First-principles data

When Eu₂SeBr₂ (P-3m1, No. 164) is calculated with r²SCAN+rVV10 shifted to the HSE06 gap, the refractive index at 589 nm (across c) is 3.33 and the refractive index at 589 nm (along c) is 2.66.